a freestanding HfO2 membrane with (100) faces and 6 cation layers, derived from the polar oIII polymorph (Pca2_1) (c-axis polarization, 3 H2O added to each side of the slab, in-plane cell area 25 Å²) was studied in one-shot HSE06 on r2SCAN+rVV10 orbitals and geometries (remark: not checked against measurements; some molecules are loosely bound and turn easily; sensitive to the arrangement of H; the k-mesh can miss a band edge), where its surface ionization potential on the side where the vacuum level lies higher equals 7.33 eV, its ionization potential (IP) at the face with the lower vacuum level equals 7.29 eV, its electron affinity (E_vac − E_C), higher-E_vac face equals 1.03 eV, its electron affinity (EA) on the lower-vacuum-level side equals 0.99 eV and its computed band gap (counting any surface states) equals 6.30 eV.
a freestanding Hf0.5Zr0.5O2 membrane with (010) faces and 6 cation layers, derived from the polar oIII polymorph (Pca2_1) (1 H2O adsorbed for every 27 Å² of each face, alternately stacked Hf and Zr planes, polar direction parallel to c) was studied in HSE06 on r2SCAN+rVV10 geometries (remark: not checked against measurements; sensitive to the arrangement of H; the k-mesh can miss a band edge), where its E_vac − E_VBM averaged over both surfaces equals 7.60 eV, its mean of the top- and bottom-surface EAs equals 1.96 eV and its computed band gap (counting any surface states) equals 5.63 eV.
a free-standing (210) film of 3 cation layers cut from antipolar orthorhombic (Pbca) ZrO2 (indexed on a 10.1 × 5.3 × 5.1 Å cell, bare) was studied in r2SCAN+rVV10 (remark: the same calculation in HSE06 missed its lab check; it may have no barrier to the lower form; only metastable; the k-mesh can miss a band edge), where its ionization energy from the bulk VBM at the surface with the higher vacuum level equals 6.26 eV and its E_vac − E_VBM(bulk) on the side with the lower vacuum level equals 6.01 eV.